Computed values

a-InGaZnO4 model prepared by cooling at 270 K/ps, H atom (of a hydroxyl; nearest O at 0.978 and 2.33 Å; its O has Ga at 1.97 Å (which has 5 O), In at 2.22 Å (6 O), In at 2.48 Å (6 O)) at an O vacancy holding two H (charge +2; as one H on metal and a hydroxyl; the missing O was bonded to 2 In and 2 Zn; nearest metals Zn at 1.7 Å, Zn at 1.9 Å, In at 2.9 Å, In at 3.4 Å and Ga at 3.5 Å); r²SCAN (remark: such values missed their lab check, which had only other elements; a learned potential made the glass; includes a lasting rearrangement of the glass); ²H quadrupolar coupling constant (C_Q) 0.263 MHz; asymmetry parameter η of the electric field gradient tensor 0.03
amorphous phase of In-Ga-Zn-O with 1:1:4 cation stoichiometry, H atom (neighbours Ga at 1.53 Å (which has 3 O); nearest O at 2.46 and 2.48 Å) at interstitial H (charge -1; as H on metal; nearest metals Ga at 1.5 Å, Ga at 2.3 Å, Zn at 2.5 Å, Zn at 3.0 Å and Ga at 3.1 Å); HSE06 on r2SCAN geometries (remark: such values missed their lab check, which had only other elements; a learned potential made the glass; usually not the lowest form at this charge); ²H quadrupolar coupling constant (C_Q) 0.084 MHz; asymmetry parameter η of the electric field gradient tensor 0.06
amorphous Ga2O3, H atom (neighbours Ga at 1.57 Å (which has 4 O); nearest O at 2.27 and 2.41 Å) at interstitial H (charge -1; as H on metal; nearest metals Ga at 1.6 Å, Ga at 2.3 Å, Ga at 2.6 Å, Ga at 2.7 Å and Ga at 3.1 Å); LAK on r2SCAN geometries (remark: such values missed their lab check, which had only other elements; a learned potential made the glass; usually not the lowest form at this charge; includes a lasting rearrangement of the glass); ²H quadrupolar coupling constant (C_Q) 0.073 MHz; asymmetry parameter η of the electric field gradient tensor 0.18
amorphous ternary oxide containing indium and gallium in a mole ratio of 3 to 1, H atom (neighbours Ga at 1.64 Å (which has 3 O), In at 2.25 Å (5 O); nearest O at 2.69 and 2.70 Å) at an O vacancy holding one H (charge -1; as H on metal; the missing O was bonded to 3 In and 1 Ga; nearest metals Ga at 1.6 Å, In at 2.3 Å, In at 2.6 Å, In at 3.0 Å and In at 3.6 Å); r²SCAN (remark: such values missed their lab check, which had only other elements; a learned potential made the glass; it may ionize in a larger cell; metals trap two of the electrons, and in HSE06 such forms are almost never as stable as charge +1); ²H quadrupolar coupling constant (C_Q) 0.058 MHz; asymmetry parameter η of the electric field gradient tensor 0.34
amorphous phase of In-Ga-Zn-O with 5:1:3 cation stoichiometry, H atom (neighbours In at 1.78 Å (which has 6 O), In at 2.06 Å (5 O); nearest O at 2.39 and 2.47 Å) at interstitial H (charge -1; as H on metal; nearest metals In at 1.8 Å, In at 2.1 Å, Zn at 2.3 Å, In at 3.2 Å and In at 3.3 Å); HSE06 on r2SCAN geometries (remark: such values missed their lab check, which had only other elements; a learned potential made the glass; usually not the lowest form at this charge; includes a lasting rearrangement of the glass); ²H quadrupolar coupling constant (C_Q) 0.072 MHz; asymmetry parameter η of the electric field gradient tensor 0.19
amorphous phase of In-Ga-Zn-O with 2:2:1 cation stoichiometry, H atom (neighbours In at 1.75 Å (which has 4 O); nearest O at 2.50 and 2.70 Å) at interstitial H (charge -1; as H on metal; nearest metals In at 1.8 Å, Ga at 2.7 Å, In at 2.9 Å, Ga at 3.3 Å and Ga at 3.7 Å); LAK on r2SCAN geometries (remark: such values missed their lab check, which had only other elements; a learned potential made the glass; usually not the lowest form at this charge; includes a lasting rearrangement of the glass); ²H quadrupolar coupling constant (C_Q) 0.058 MHz; asymmetry parameter η of the electric field gradient tensor 0.06
amorphous phase of In-Ga-Zn-O with 5:1:6 cation stoichiometry, H atom (neighbours Ga at 1.67 Å (which has 3 O), In at 1.87 Å (4 O); nearest O at 2.72 and 2.73 Å) at an O vacancy holding two H (charge +2; as one H on metal and a hydroxyl; the missing O was bonded to 2 In and 1 Ga; nearest metals Ga at 1.7 Å, In at 2.1 Å, Zn at 3.2 Å, In at 3.3 Å and Zn at 3.4 Å); r²SCAN (remark: such values missed their lab check, which had only other elements; a learned potential made the glass); ²H quadrupolar coupling constant (C_Q) 0.070 MHz; asymmetry parameter η of the electric field gradient tensor 0.33
amorphous ternary oxide containing indium and zinc in a mole ratio of 1 to 3, H atom (of a hydroxyl; nearest O at 0.985 and 1.67 Å; its O has Zn at 1.97 Å (which has 4 O), Zn at 2.17 Å (5 O), Zn at 2.37 Å (5 O)) at interstitial H (charge -1; as a hydroxyl; nearest metals Zn at 2.3 Å, Zn at 2.4 Å, Zn at 2.5 Å, Zn at 2.7 Å and Zn at 2.9 Å); HSE06 on r2SCAN geometries (remark: such values missed their lab check, which had only other elements; a learned potential made the glass; it may ionize in a larger cell; metals trap two of the electrons, and in HSE06 such forms are almost never as stable as charge +1; includes a lasting rearrangement of the glass); ²H quadrupolar coupling constant (C_Q) 0.231 MHz; asymmetry parameter η of the electric field gradient tensor 0.03